When the reaction H* + H* → H2(g) (recombinative desorption) at neighbouring atoms of two dimers in one row (Si-H and Si-H) on otherwise clean Si(001)-2×1 under −3.0% in-plane strain (surface supercell of 2.22 nm²) is calculated with r2SCAN+rVV10, the H-H distance at the transition state (a bond that the reaction forms) is 0.89 Å, the Si-H distance at the transition state (a bond that the reaction breaks, shorter of two) is 1.90 Å, the Si-H distance at the transition state (a bond that the reaction breaks, longer of two) is 2.00 Å and the lower bound on the transition state's imaginary frequency is 315 cm-1.

When the reaction H* + H* → H2(g) (recombinative desorption) with one atom from each of two neighbouring top atoms that aren't dimerised (SiH-H and SiH-H) on H-covered Ge(001)-2×1, with its top layer of Si (surface supercell of 2.56 nm²) is calculated with r2SCAN+rVV10, the H-H distance at the transition state (a bond that the reaction forms) is 0.77 Å, the Si-H distance at the transition state (a bond that the reaction breaks, shorter of two) is 2.53 Å, the Si-H distance at the transition state (a bond that the reaction breaks, longer of two) is 2.56 Å and the lower bound on the transition state's imaginary frequency is 366 cm-1.